Computed values

compound; system; theory; remark; optical effective mass of the holes [m_e]; unscreened plasma energy [eV]
0.781 at.% Ga-substituted Si (Fd-3m, impurity density 3.9×10²⁰ cm⁻³); periodic neutral impurities, r2SCAN lattice of the undoped host, spin-orbit coupling neglected; r2SCAN meta-GGA; the same calculation in HSE06 missed its lab check; 0.355; 1.23
1.5×10²¹ cm⁻³ In-doped Si₃Ge (P-4m2 host, Ge-site dopant fraction 12.5%); ordered alloy supercell, periodic charge-neutral doping, pristine r2SCAN lattice constants, SOC not included; LAK on r2SCAN geometries; "the same calculation in HSE06 missed its lab check; the mass is rough, as the band is strongly mixed"; 0.398; 2.28
crystalline Si₃Ge (P-4m2) with 3.8×10²⁰ cm⁻³ of Al impurities at 3.12% Ge-site occupancy; ordered alloy supercell, periodic charge-neutral doping, pristine r2SCAN lattice constants, SOC not included; HSE06 on r2SCAN geometries; this method missed its lab check; 0.338; 1.24
SiC (polytype 3C, space group F-43m, dopant Al, Si-site dopant occupancy 3.12%, concentration 1.5×10²¹ cm⁻³); periodic neutral impurities, r2SCAN lattice of the undoped host, spin-orbit coupling neglected; TASK on r2SCAN geometries; the same calculation in HSE06 missed its lab check; 0.713; 1.71
2H-MoSe₂:As (P63/mmc, [As] = 5.0×10²⁰ cm⁻³, 1.56% of Se sites); neutral dopants periodically arranged in the layered bulk, cell fixed to the undoped r2SCAN+rVV10 one, spin-orbit interaction omitted; r2SCAN on r2SCAN+rVV10 geometries; "the same calculation in HSE06 missed its lab check; the sampled k-points may miss some valleys"; 1.08; 0.803
Si3Ge (P-4m2) with B on 3.12% of the Ge sites (3.8×10²⁰ cm⁻³); ordered alloy, periodic array of neutral dopants, at the undoped r2SCAN lattice, no spin-orbit coupling; HSE06 on r2SCAN geometries; this method missed its lab check; 0.330; 1.25
Al-doped SiGe (F-43m, 7.3×10²⁰ cm⁻³, 3.12% of Si sites substituted); ordered alloy supercell, periodic charge-neutral doping, pristine r2SCAN lattice constants, SOC not included; TASK on r2SCAN geometries; the same calculation in HSE06 missed its lab check; 0.298; 1.84
B-doped SiGe (F-43m, 7.3×10²⁰ cm⁻³, 3.12% of Si sites substituted); ordered alloy supercell, periodic charge-neutral doping, pristine r2SCAN lattice constants, SOC not included; HSE06 on r2SCAN geometries; this method missed its lab check; 0.322; 1.77
Si (Fd-3m) substitutionally doped with 1.5×10²¹ cm⁻³ Tl (3.12 at.%); periodic neutral impurities, r2SCAN lattice of the undoped host, spin-orbit coupling neglected; LAK on r2SCAN geometries; "the same calculation in HSE06 missed its lab check; the mass is rough, as the band is strongly mixed"; 0.414; 2.27
2H-WSe₂:Nb (P63/mmc, [Nb] = 6.7×10²⁰ cm⁻³, 4.17% of W sites); neutral dopants periodically arranged in the layered bulk, cell fixed to the undoped r2SCAN+rVV10 one, spin-orbit interaction omitted; r2SCAN on r2SCAN+rVV10 geometries; "the same calculation in HSE06 missed its lab check; the sampled k-points may miss some valleys"; 0.892; 1.02
2H-WS₂:P (P63/mmc, [P] = 3.7×10²⁰ cm⁻³, 1% of S sites); neutral dopants periodically arranged in the layered bulk, cell fixed to the undoped r2SCAN+rVV10 one, spin-orbit interaction omitted; TASK on r2SCAN+rVV10 geometries; the same calculation in HSE06 missed its lab check; 0.709; 0.845
Tl-doped SiGe (F-43m, 7.3×10²⁰ cm⁻³, 3.12% of Ge sites substituted); ordered alloy supercell, periodic charge-neutral doping, pristine r2SCAN lattice constants, SOC not included; HSE06 on r2SCAN geometries; this method missed its lab check; 0.325; 1.76
2H-MoTe2 (P63/mmc) with Nb on 3.12% of the Mo sites (4.1×10²⁰ cm⁻³); bulk layered crystal, periodic array of neutral dopants, at the undoped r2SCAN+rVV10 lattice, no spin-orbit coupling; LAK on r2SCAN+rVV10 geometries; "the same calculation in HSE06 missed its lab check; the sampled k-points may miss some valleys"; 1.15; 0.697
Al-doped SiGe (F-43m, 8.7×10²⁰ cm⁻³, 3.7% of Ge sites substituted); ordered alloy supercell, periodic charge-neutral doping, pristine r2SCAN lattice constants, SOC not included; r2SCAN meta-GGA; the same calculation in HSE06 missed its lab check; 0.332; 1.90
SiC (polytype 3C, space group F-43m, dopant B, Si-site dopant occupancy 3.12%, concentration 1.5×10²¹ cm⁻³); periodic neutral impurities, r2SCAN lattice of the undoped host, spin-orbit coupling neglected; TASK on r2SCAN geometries; the same calculation in HSE06 missed its lab check; 0.675; 1.76
2H-MoTe₂:Ta (P63/mmc, [Ta] = 4.1×10²⁰ cm⁻³, 3.12% of Mo sites); neutral dopants periodically arranged in the layered bulk, cell fixed to the undoped r2SCAN+rVV10 one, spin-orbit interaction omitted; TASK on r2SCAN+rVV10 geometries; "the same calculation in HSE06 missed its lab check; the mass is rough, as the band is strongly mixed; the sampled k-points may miss some valleys"; 1.09; 0.717